Q: What does r²SCAN shifted to the HSE06 gap give for AgCuO₂ in I4₁22?
A: The computed blueshift of the absorption onset from the bandgap is 0.28 eV, the threshold energy for direct absorption of 10 per micrometer is 1.77 eV, the direct contribution to the absorption coefficient at 589 nm is 99 per μm and the maximum theoretical PV efficiency for a 0.5-micrometer-thick absorber (direct absorption only) is 22.8 %.

Q: What does r²SCAN shifted to the HSE06 gap give for Nb₂Pd₃Se₈ in Pbam?
A: The computed blueshift of the absorption onset from the bandgap is 0.07 eV, the threshold energy for direct absorption of 10 per micrometer is 1.46 eV, the direct contribution to the absorption coefficient at 589 nm is 36 per μm and the maximum theoretical PV efficiency for a 0.5-micrometer-thick absorber (direct absorption only) is 28.9 %.

Q: What does r²SCAN shifted to the HSE06 gap give for La₂HgO₂S₂ in P4₂/nmc?
A: The computed blueshift of the absorption onset from the bandgap is 0.04 eV, the threshold energy for direct absorption of 10 per micrometer is 3.34 eV, the direct contribution to the absorption coefficient at 589 nm is 0.00 per μm and the maximum theoretical PV efficiency for a 0.5-micrometer-thick absorber (direct absorption only) is 8.8 %.

Task: estimate the r²SCAN+rVV10 shifted to the HSE06 gap result for FrBr₂ in I4/mmm.
Answer: computed blueshift of the absorption onset from the bandgap 0.02 eV, threshold energy for direct absorption of 10 per micrometer 2.65 eV, direct contribution to the absorption coefficient at 589 nm 0.00 per μm and maximum theoretical PV efficiency for a 0.5-micrometer-thick absorber (direct absorption only) 9.8 %

Task: estimate the r²SCAN+rVV10 shifted to the HSE06 gap result for LaAs₃S₆ in P2₁/m.
Answer: computed blueshift of the absorption onset from the bandgap 0.29 eV, threshold energy for direct absorption of 10 per micrometer 2.45 eV, direct contribution to the absorption coefficient at 589 nm 3.7 per μm and maximum theoretical PV efficiency for a 0.5-micrometer-thick absorber (direct absorption only) 24.4 %

Task: estimate the r²SCAN+U shifted to the HSE06 gap result for CaLaAgFeO6 in Pc.
Answer: computed blueshift of the absorption onset from the bandgap 0.07 eV, threshold energy for direct absorption of 10 per micrometer 2.01 eV, direct contribution to the absorption coefficient at 589 nm 17 per μm and maximum theoretical PV efficiency for a 0.5-micrometer-thick absorber (direct absorption only) 28.1 %

Task: estimate the r²SCAN shifted to the HSE06 gap result for Ag7NbS6 in P1.
Answer: computed blueshift of the absorption onset from the bandgap 0.13 eV, threshold energy for direct absorption of 10 per micrometer 2.31 eV, direct contribution to the absorption coefficient at 589 nm 4.1 per μm and maximum theoretical PV efficiency for a 0.5-micrometer-thick absorber (direct absorption only) 26.7 %

Q: What does r²SCAN+U shifted to the HSE06 gap give for RbNa2CrO4 in I-42m?
A: The computed blueshift of the absorption onset from the bandgap is 1.76 eV, the threshold energy for direct absorption of 10 per micrometer is 4.24 eV, the direct contribution to the absorption coefficient at 589 nm is 0.00 per μm and the maximum theoretical PV efficiency for a 0.5-micrometer-thick absorber (direct absorption only) is 0.5 %.

Task: estimate the r²SCAN+rVV10 shifted to the HSE06 gap result for KSmGeSe₄ in P2₁ (remark: 4f levels left out).
Answer: computed blueshift of the absorption onset from the bandgap 0.19 eV, threshold energy for direct absorption of 10 per micrometer 3.30 eV, direct contribution to the absorption coefficient at 589 nm 0.00 per μm and maximum theoretical PV efficiency for a 0.5-micrometer-thick absorber (direct absorption only) 8.5 %

Q: What does r²SCAN+rVV10 shifted to the HSE06 gap give for NaTe₃ in P3̄c1?
A: The computed blueshift of the absorption onset from the bandgap is 0.04 eV, the threshold energy for direct absorption of 10 per micrometer is 1.05 eV, the direct contribution to the absorption coefficient at 589 nm is 79 per μm and the maximum theoretical PV efficiency for a 0.5-micrometer-thick absorber (direct absorption only) is 29.7 %.

Q: What does r²SCAN+U shifted to the HSE06 gap give for Mn3Cr3O8 in C2/m?
A: The computed blueshift of the absorption onset from the bandgap is 0.33 eV, the threshold energy for direct absorption of 10 per micrometer is 3.22 eV, the direct contribution to the absorption coefficient at 589 nm is 0.00 per μm and the maximum theoretical PV efficiency for a 0.5-micrometer-thick absorber (direct absorption only) is 6.0 %.

Task: estimate the r²SCAN+U shifted to the HSE06 gap result for ZnMnSnO₄ in Imma.
Answer: computed blueshift of the absorption onset from the bandgap 1.36 eV, threshold energy for direct absorption of 10 per micrometer 4.08 eV, direct contribution to the absorption coefficient at 589 nm 0.68 per μm and maximum theoretical PV efficiency for a 0.5-micrometer-thick absorber (direct absorption only) 12.7 %

Q: What does r²SCAN shifted to the HSE06 gap give for AgTiTeO₆ in C2/c?
A: The computed blueshift of the absorption onset from the bandgap is 0.14 eV, the threshold energy for direct absorption of 10 per micrometer is 2.24 eV, the direct contribution to the absorption coefficient at 589 nm is 2.0 per μm and the maximum theoretical PV efficiency for a 0.5-micrometer-thick absorber (direct absorption only) is 19.6 %.

Q: What does r²SCAN shifted to the HSE06 gap give for PbRhTeO6 in P-31c?
A: The computed blueshift of the absorption onset from the bandgap is 0.01 eV, the threshold energy for direct absorption of 10 per micrometer is 1.52 eV, the direct contribution to the absorption coefficient at 589 nm is 12 per μm and the maximum theoretical PV efficiency for a 0.5-micrometer-thick absorber (direct absorption only) is 32.8 %.

Q: What does r²SCAN+rVV10 shifted to the HSE06 gap give for Sc2GeTe4 in C2/m?
A: The computed blueshift of the absorption onset from the bandgap is 0.47 eV, the threshold energy for direct absorption of 10 per micrometer is 1.84 eV, the direct contribution to the absorption coefficient at 589 nm is 42 per μm and the maximum theoretical PV efficiency for a 0.5-micrometer-thick absorber (direct absorption only) is 17.3 %.

Task: estimate the r²SCAN+U shifted to the HSE06 gap result for Ba₃ScU₂O₉ in Cm.
Answer: computed blueshift of the absorption onset from the bandgap 0.13 eV, threshold energy for direct absorption of 10 per micrometer 2.96 eV, direct contribution to the absorption coefficient at 589 nm 0.00 per μm and maximum theoretical PV efficiency for a 0.5-micrometer-thick absorber (direct absorption only) 15.6 %

Q: What does r²SCAN shifted to the HSE06 gap give for Nd3FeGaSe7 in P63 (remark: 4f levels left out)?
A: The computed blueshift of the absorption onset from the bandgap is 0.25 eV, the threshold energy for direct absorption of 10 per micrometer is 3.22 eV, the direct contribution to the absorption coefficient at 589 nm is 0.00 per μm and the maximum theoretical PV efficiency for a 0.5-micrometer-thick absorber (direct absorption only) is 7.4 %.

Task: estimate the r²SCAN+U shifted to the HSE06 gap result for Mn₂O₃ in R3̄.
Answer: computed blueshift of the absorption onset from the bandgap 0.01 eV, threshold energy for direct absorption of 10 per micrometer 2.49 eV, direct contribution to the absorption coefficient at 589 nm 0.00 per μm and maximum theoretical PV efficiency for a 0.5-micrometer-thick absorber (direct absorption only) 15.4 %

Q: What does r²SCAN+U shifted to the HSE06 gap give for LiNiPtO₄ in Imma?
A: The computed blueshift of the absorption onset from the bandgap is 0.44 eV, the threshold energy for direct absorption of 10 per micrometer is 2.08 eV, the direct contribution to the absorption coefficient at 589 nm is 14 per μm and the maximum theoretical PV efficiency for a 0.5-micrometer-thick absorber (direct absorption only) is 15.9 %.

Q: What does r²SCAN shifted to the HSE06 gap give for La₂PuO₆ in Immm?
A: The computed blueshift of the absorption onset from the bandgap is 0.17 eV, the threshold energy for direct absorption of 10 per micrometer is 2.53 eV, the direct contribution to the absorption coefficient at 589 nm is 2.1 per μm and the maximum theoretical PV efficiency for a 0.5-micrometer-thick absorber (direct absorption only) is 20.9 %.

Q: What does r²SCAN+rVV10 shifted to the HSE06 gap give for PdNpI₆ in C2/m?
A: The computed blueshift of the absorption onset from the bandgap is 0.16 eV, the threshold energy for direct absorption of 10 per micrometer is 1.90 eV, the direct contribution to the absorption coefficient at 589 nm is 18 per μm and the maximum theoretical PV efficiency for a 0.5-micrometer-thick absorber (direct absorption only) is 25.4 %.

Q: What does r²SCAN shifted to the HSE06 gap give for YZn₃As₃ in Pnma?
A: The computed blueshift of the absorption onset from the bandgap is 0.53 eV, the threshold energy for direct absorption of 10 per micrometer is 1.73 eV, the direct contribution to the absorption coefficient at 589 nm is 19 per μm and the maximum theoretical PV efficiency for a 0.5-micrometer-thick absorber (direct absorption only) is 12.7 %.

Task: estimate the r²SCAN+rVV10 shifted to the HSE06 gap result for GdSiTe₃ in R3̄.
Answer: computed blueshift of the absorption onset from the bandgap 0.21 eV, threshold energy for direct absorption of 10 per micrometer 2.22 eV, direct contribution to the absorption coefficient at 589 nm 7.5 per μm and maximum theoretical PV efficiency for a 0.5-micrometer-thick absorber (direct absorption only) 24.2 %

Task: estimate the r²SCAN+rVV10 shifted to the HSE06 gap result for SrTeSe₂ in Pm.
Answer: computed blueshift of the absorption onset from the bandgap 0.22 eV, threshold energy for direct absorption of 10 per micrometer 1.54 eV, direct contribution to the absorption coefficient at 589 nm 28 per μm and maximum theoretical PV efficiency for a 0.5-micrometer-thick absorber (direct absorption only) 24.8 %

Task: estimate the r²SCAN+rVV10 shifted to the HSE06 gap result for KAgSe2 in C2/c.
Answer: computed blueshift of the absorption onset from the bandgap 0.17 eV, threshold energy for direct absorption of 10 per micrometer 2.04 eV and maximum theoretical PV efficiency for a 0.5-micrometer-thick absorber (direct absorption only) 24.5 %

Task: estimate the r²SCAN shifted to the HSE06 gap result for SrRuO₃ in C2/m.
Answer: computed blueshift of the absorption onset from the bandgap 0.08 eV, threshold energy for direct absorption of 10 per micrometer 2.05 eV and maximum theoretical PV efficiency for a 0.5-micrometer-thick absorber (direct absorption only) 24.4 %

Task: estimate the r²SCAN+rVV10 shifted to the HSE06 gap result for CeSe₂Br₂ in C2/m.
Answer: computed blueshift of the absorption onset from the bandgap 0.14 eV, threshold energy for direct absorption of 10 per micrometer 1.77 eV, direct contribution to the absorption coefficient at 589 nm 22 per μm and maximum theoretical PV efficiency for a 0.5-micrometer-thick absorber (direct absorption only) 27.5 %

Task: estimate the r²SCAN+rVV10 shifted to the HSE06 gap result for PdSe₂Br₆ in P1̄.
Answer: computed blueshift of the absorption onset from the bandgap 0.16 eV, threshold energy for direct absorption of 10 per micrometer 2.62 eV, direct contribution to the absorption coefficient at 589 nm 0.00 per μm and maximum theoretical PV efficiency for a 0.5-micrometer-thick absorber (direct absorption only) 13.4 %

Q: What does r²SCAN shifted to the HSE06 gap give for beta-LiAsSe₂?
A: The computed blueshift of the absorption onset from the bandgap is 0.09 eV, the threshold energy for direct absorption of 10 per micrometer is 1.74 eV, the direct contribution to the absorption coefficient at 589 nm is 19 per μm and the maximum theoretical PV efficiency for a 0.5-micrometer-thick absorber (direct absorption only) is 30.0 %.

Task: estimate the r²SCAN+rVV10 shifted to the HSE06 gap result for AsPSe₄ in C2/c.
Answer: computed blueshift of the absorption onset from the bandgap 0.37 eV, threshold energy for direct absorption of 10 per micrometer 1.92 eV, direct contribution to the absorption coefficient at 589 nm 17 per μm and maximum theoretical PV efficiency for a 0.5-micrometer-thick absorber (direct absorption only) 20.4 %

Task: estimate the r²SCAN shifted to the HSE06 gap result for FrIrF6 in C2/m.
Answer: computed blueshift of the absorption onset from the bandgap 0.06 eV, threshold energy for direct absorption of 10 per micrometer 5.09 eV, direct contribution to the absorption coefficient at 589 nm 1.7 per μm and maximum theoretical PV efficiency for a 0.5-micrometer-thick absorber (direct absorption only) 6.3 %

Task: estimate the r²SCAN+rVV10 shifted to the HSE06 gap result for Na₂HfTe₃ in C2/m.
Answer: computed blueshift of the absorption onset from the bandgap 0.41 eV, threshold energy for direct absorption of 10 per micrometer 2.08 eV, direct contribution to the absorption coefficient at 589 nm 12 per μm and maximum theoretical PV efficiency for a 0.5-micrometer-thick absorber (direct absorption only) 18.2 %